First-principles data

[DFT-PBE] Be2 Ni1 Sc1 in R-3m, no. 166: B0 = 116 GPa